## wurtzite AlN with Mg on 8.33% of the cation sites and Hf on 8.33% of the cation sites, (0001) film at -2% biaxial strain, one quasi-random Al40Mg4Hf4N48 cell, lowest unconstrained path found for polarization reversal in 48 formula units
r²SCAN+rVV10 results
V_TS per cation: 21.60 Å³
transition-state c/a ratio: 1.662
theoretical E_g (at the transition state): 2.92 eV

## c-silicon, Pt–Na defect pair (Pt_Si–Na_i), most stable geometry for each charge state
HSE06 results
remark: the spin is unsure
lowest principal value of the force dipole tensor at defect charge q = +1, Fermi level at the top of the valence band (positive when it dilates the crystal): 3.2 eV
middle of the three eigenvalues of the elastic dipole P, charge state q = +1, Fermi level pinned at the VBM, P > 0 for expansion: 3.7 eV
highest principal component of the elastic dipole tensor, P_max (charge state +1, Fermi level at the valence band maximum, positive for expansion of the host): 16.3 eV

## amorphous In-Ga oxide (In:Ga = 1:2), O atom (bonded to 2 In and 1 Ga; 2.87 Å from the defect) at an O vacancy with two H 3.5 and 4.1 Å away (charge 0; as two H on metals; the missing O was bonded to 1 In and 2 Ga; the metals nearest to the vacant site are Ga at 2.0 Å, In at 2.0 Å, Ga at 2.3 Å, In at 3.0 Å and In at 3.5 Å)
r²SCAN results
remark: not checked against measurements; a learned potential made the glass; with the core hole its sign may differ
initial-state O 1s core-level binding energy shift relative to the O average in the defect-free film: -0.57 eV
O 1s binding energy shift without final-state effects, relative to the same atom in the absence of the defect: -0.04 eV

## silicon-rich hydrogenated amorphous silicon nitride (SiN:H) with 13% H (modelled as Si52N56H16), reaction Si-N + HCl → Si-Cl + H-N of one molecule with one Si-N bond, at one 1.78 Å bond picked for a low transition state, with the attacked Si bonded to 3 N and 1 Si, and the leaving N to 3 Si at angles of 103° and 113° to the bond
transition-state theory on r²SCAN+rVV10 results
remark: not checked against measurements; the glass is a bond-switching model; the attacked bond doesn't fully break; no tunnelling or back reaction
log10(A/s⁻¹) at 900 °C (ZPE term included in A): 12.8

## amorphous indium gallium zinc oxide with an atomic ratio of In:Ga:Zn = 4:1:1, O atom (bonded to 3 In; 3.77 Å from the defect) at an O vacancy holding one H (charge -1; as H on metal; the missing O was bonded to 3 In; nearest metals In at 1.4 Å, In at 2.2 Å, In at 2.6 Å, In at 3.6 Å and Ga at 3.8 Å)
r²SCAN results
remark: not checked against measurements; a learned potential made the glass; metals trap two of the electrons, and in HSE06 such forms are almost never as stable as charge +1; includes a lasting rearrangement of the glass; without the cell's charged background, about 0.2 eV higher per unit of positive charge; with the core hole its sign may differ
initial-state O 1s core-level binding energy shift relative to the O average in the defect-free film: -0.23 eV
O 1s binding energy shift without final-state effects, relative to the same atom in the absence of the defect: 0.17 eV

## Ru(cymene)(chd)/H2O thermal ALD process for Ru on Ru(10-11), doses: 10 Pa for 2 s then 100 Pa for 10 s, with 5 s purges, chd: 1,3-cyclohexadiene, cymene: p-cymene
a mean-field microkinetic model on RPBE//rev-vdW-DF2 (worse than guessing on published processes) results
remark: this model missed its lab check; the model has no sink for the precursor's carbon, so any that stays limits growth; no growth of Ru; that may be false, as this functional puts deposition too far uphill
net Ru growth per cycle at 100 °C: 0.00 atoms/nm²
net Ru growth per cycle at 200 °C: 0.00 atoms/nm²
net Ru growth per cycle at 300 °C: 0.00 atoms/nm²
net Ru growth per cycle at 400 °C: 0.00 atoms/nm²

## gaseous InC6H16NO, the monomer of In2(dmae)2(Me)4, from the crystal with space group Pna21
rev-vdW-DF2 results
dipole moment magnitude: 4.40 D
lowest harmonic frequency: 43 cm-1

## 4-atom Al cluster on bare C54-TiSi2(001)
r²SCAN+rVV10 results
remark: the thin slab distorts; the surface is metastable, as it has a lower form; this method missed its lab check; reactions weren't searched for, so a lower one may exist
relative energy of the surface-bond-cleaving geometry versus the lowest-lying intact geometry: -0.04 eV

## pristine β-Si3N4(0001), C atom (in C3H7O; bonded to 3 H and C; C-C 1.51 Å) of reacted iPrOH (split into C3H7O (on Si) and H (on N)), θ = 0.67 nm⁻²
r²SCAN+rVV10 results
remark: the surface is metastable, as it has a lower form; other products may be lower
length of the C–H bond: 1.09 Å
z coordinate relative to the highest non-hydrogen atom of the slab without adsorbate: 2.4 Å

## quicklime (No. 225), stretched along [100], otherwise unconstrained
r²SCAN results
remark: past the first instability in r2SCAN
minimum eigenvalue of the acoustic tensor at 10% tensile strain: 35.4 GPa
minimum eigenvalue of the acoustic tensor at 15% tensile strain: 13.2 GPa

## (100)-(2×1) Si0.5Ge0.5 with one Cl on each dimer atom, etch step (*Si)GeCl3 + Cl(g) → *Si• + GeCl4(g) (Cl• breaking the last Ge-Si back bond, from the Ge side; once the site has reacted with 2 Cl2), initial bond lengths at one Ge site: Ge–Cl 2.17, 2.17, 2.17 Å, Ge–Si 2.52 Å, cell area 1.22 nm²
r²SCAN+rVV10 results
remark: includes the strain of a crowded layer; one random arrangement of the alloy
r(Ge-Cl) at the TS, bond formed: 2.72 Å
interatomic Ge-Si distance in the activated complex (bond cleaved by the reaction): 2.64 Å
lower bound on the imaginary frequency of the transition state: 158 cm-1

## metathesis reaction HfHI3 + SiH4 → HfH2I2 + SiH3I in the gas phase
transition-state theory with Eckart tunneling on PW6B95-D3(BJ)//ωB97X-D3(BJ) results
remark: not checked against measurements
log10(k_∞/cm³ molecule⁻¹ s⁻¹) at 100 °C: -25.9
log10(k_∞/cm³ molecule⁻¹ s⁻¹) at 200 °C: -22.5
log10(k_∞/cm³ molecule⁻¹ s⁻¹) at 300 °C: -20.8
log10(k_∞/cm³ molecule⁻¹ s⁻¹) at 400 °C: -19.7

## CH3CNCH3(ads) → CH3N(ads) + CH3C(ads) on NiAl(100) with Al termination
harmonic transition-state theory on RPBE//rev-vdW-DF2 results
200 °C forward rate constant, log10(k/s⁻¹): 5.6
300 °C forward rate constant, log10(k/s⁻¹): 7.1
400 °C forward rate constant, log10(k/s⁻¹): 8.2
base-10 logarithm of the per-site reverse rate constant in s⁻¹ at 300 °C and unit coverages: 4.1

## reaction Rh(EtCp)(cod)* → Rh(EtCp)* + cod* on Rh(211) precovered with 7.9 NH per nm², 1.78 nm² cell, cod: 1,5-cyclooctadiene
RPBE//rev-vdW-DF2 results
remark: the clean surface was searched harder than the layer; DFT didn't follow the whole path; it binds differently on the clean surface; the clean surface's value is doubtful
TS energy shift, covered minus clean surface, gas-referenced: 2.37 eV

## gold (No. 225), substitutional Os dopant (Os_Au)
r²SCAN results
net Bader charge of osmium: 0.29 e
magnetic moment on the Os atom: 1.18 μ_B
relaxation volume: -2.6 Å³
closest Os-Au contact: 2.86 Å

## (Mg, Ti) co-doped layered hexagonal AlN with 8.33% Mg and 8.33% Ti on the cation sites, layers held flat, pinned to the wurtzite polymorph's (0001) surface mesh, biaxial in-plane strain of +3%, cation disorder from a single Al40Mg4Ti4N48 SQS
r²SCAN results
remark: not checked against measurements
energy relative to the wurtzite film: 131.0 meV per formula unit